According to r2SCAN+rVV10, the reaction AsCl3(g) → AsCl2* + Cl* (dissociative adsorption) at the two atoms of one dimer (bare Si and bare Si) on otherwise H-covered Si(001)-2×1 (2.36 nm² cell) has a bond distance of the new As-Si bond in the product state of 2.42 Å and a bond distance of the new Cl-Si bond in the product state of 2.08 Å. According to r2SCAN+rVV10, the reaction AsH3 → AsH2* + H* on Si0.5Ge0.5(100)-2×1 surface with one chlorine atom bonded to each end of every dimer (1.22 nm² periodic slab model) (remark: one random arrangement of the alloy) has a product-state length of the newly formed As–Si bond of 2.39 Å and a product-state length of the newly formed H–Ge bond of 1.56 Å.